Crystal & Symmetry & Case & Functional & Remark & Result \\
\hline
Ga2PAs & P4/mmm & - & DFT (PBEsol) & - & D(E) averaged from about 0.4 eV below to about 0.4 eV above E_F 0.488 states/eV per atom; G_Hill 28.81 GPa; modulus of elasticity (Hill average) 78.10 GPa; elastic tensor component C11 124.5 GPa; elastic tensor component C12 87.63 GPa; elastic tensor component C13 53.89 GPa \\
TiW₇ intermetallic & P4̄m2 & silver replacing titanium (Ag_Ti), site fraction 1/4 & r2SCAN+SOC & - & D(E) averaged from about 0.4 eV below to about 0.4 eV above E_F 0.584 states/eV per atom \\
Co₂RuPdCu₃ intermetallic & Fmm2 & - & DFT (PBEsol) & - & D(E) averaged from about 0.4 eV below to about 0.4 eV above E_F 0.963 states/eV per atom; spin polarization near the Fermi level -30.48 %; largest atomic spin magnetic moment 1.753 Bohr magnetons \\
tin germanide (Sn₃Ge₁₃) & Cm & neutral tin-site vacancy (V_Sn) (site 1 of 3), 48-site supercell & hybrid DFT (HSE06) & - & D(E) averaged from about 0.4 eV below to about 0.4 eV above E_F 0.123 states/eV per atom \\
A15 Mo₃Si & - & rhodium replacing silicon (Rh_Si), site fraction 1/8 & BEEF-vdW & - & D(E) averaged from about 0.4 eV below to about 0.4 eV above E_F 0.544 states/eV per atom \\
lanthanum aluminum germanide (La₃Al₄Ge₂) & C2/m & tin replacing germanium (Sn_Ge), site fraction 1/6 & DFT (PBEsol) & - & D(E) averaged from about 0.4 eV below to about 0.4 eV above E_F 0.406 states/eV per atom \\
C16 Al₂Cu & - & vanadium replacing copper, V doping level: 12.5% & DFT (r2SCAN) & - & D(E) averaged from about 0.4 eV below to about 0.4 eV above E_F 0.388 states/eV per atom \\
T2-Ta₅B₂Si & I4/mcm & neutral tantalum-site vacancy (V_Ta) (4-fold site), 32-site supercell & r2SCAN+rVV10+SOC & - & D(E) averaged from about 0.4 eV below to about 0.4 eV above E_F 0.287 states/eV per atom \\
InGa₂ intermetallic & Fd3̄m & lead replacing indium (Pb_In), site fraction 1/8 & BEEF-vdW & doubtful & D(E) averaged from about 0.4 eV below to about 0.4 eV above E_F 0.485 states/eV per atom \\
Ba2Au4In3Sb & C222 & Cd substituting for In (5-fold site), 1 in 9 & DFT (r2SCAN) & - & D(E) averaged from about 0.4 eV below to about 0.4 eV above E_F 0.480 states/eV per atom \\
yttrium palladium telluride (YPd₅Te) & P4/mmm & neutral interstitial yttrium (Yᵢ), 28-site supercell & OFR2 & - & D(E) averaged from about 0.4 eV below to about 0.4 eV above E_F 0.371 states/eV per atom \\
RhCoNi4Al6 & Pmm2 & neutral Ni vacancy (site 2 of 4), 24-atom cell & DFT (PBEsol) & - & D(E) averaged from about 0.4 eV below to about 0.4 eV above E_F 0.455 states/eV per atom; spin polarization near the Fermi level -0.52 %; total spin magnetic moment of the cell 0.849 Bohr magnetons; largest atomic spin magnetic moment 0.373 Bohr magnetons \\
Ca2Pd6Sb & C2/m & Au substituting for Pd (10-fold site), 1 in 24 & rMS-RPBEl & - & D(E) averaged from about 0.4 eV below to about 0.4 eV above E_F 0.459 states/eV per atom \\
tantalum niobium vanadium nitride (TaNb₃VN₅) & P3m1 & - & DFT (PBEsol) & - & D(E) averaged from about 0.4 eV below to about 0.4 eV above E_F 0.182 states/eV per atom \\
V3B4 & C2/m & - & DFT (r2SCAN) & - & D(E) averaged from about 0.4 eV below to about 0.4 eV above E_F 0.379 states/eV per atom \\
lanthanum zinc germanide (La₂ZnGe) & Fm3̄m & neutral zinc antisite on the lanthanum site (Zn_La), 32-site supercell & hybrid DFT (HSE06) & doubtful: the average over energy may be far from the value at the Fermi level itself, and can even change the other way & D(E) averaged from about 0.4 eV below to about 0.4 eV above E_F 0.505 states/eV per atom \\
ZrNiCuAl intermetallic & P3̄m1 & mercury replacing aluminum (Hg_Al) (next to 6 Ni), site fraction 1/8 & r2SCAN+rVV10+SOC & - & D(E) averaged from about 0.4 eV below to about 0.4 eV above E_F 0.530 states/eV per atom \\
RhSn2 & I4/mcm & Ge substituting for Sn, 1 in 16 & N12 & - & D(E) averaged from about 0.4 eV below to about 0.4 eV above E_F 0.407 states/eV per atom \\
hafnium zirconium tantalum nitride (HfZr₂TaN₄) & P3m1 & - & rev-vdW-DF2 & - & D(E) averaged from about 0.4 eV below to about 0.4 eV above E_F 0.337 states/eV per atom \\
ZrIrCo4 & F-43m & Rh substituting for Co, 1 in 16 & DFT (PBEsol) & - & D(E) averaged from about 0.4 eV below to about 0.4 eV above E_F 1.286 states/eV per atom; spin polarization near the Fermi level -54.47 %; total spin magnetic moment of the cell 23.56 Bohr magnetons; largest atomic spin magnetic moment 1.528 Bohr magnetons \\
Ti3WAl2C2 & P3m1 & neutral C vacancy (next to 6 Ti), 32-atom cell & DFT-LDA & - & D(E) averaged from about 0.4 eV below to about 0.4 eV above E_F 0.503 states/eV per atom \\
Hf2Pt3Ni3 & P63/mmc & - & r2SCAN+rVV10 & - & D(E) averaged from about 0.4 eV below to about 0.4 eV above E_F 0.191 states/eV per atom \\
magnesium lanthanum molybdenum oxide (MgLa₂MoO₆) & C2/m & gold replacing magnesium (Au_Mg), site fraction 1/4 & DFT (PBEsol) & - & D(E) averaged from about 0.4 eV below to about 0.4 eV above E_F 0.337 states/eV per atom; spin polarization near the Fermi level 85.63 %; total spin magnetic moment of the cell 7 Bohr magnetons; largest atomic spin magnetic moment 0.911 Bohr magnetons \\
hafnium copper silicide (Hf₃Cu₄Si₂) & P6̄2m & silver replacing copper (Ag_Cu) (12-fold site), site fraction 1/12 & DFT (r2SCAN) & - & D(E) averaged from about 0.4 eV below to about 0.4 eV above E_F 0.315 states/eV per atom \\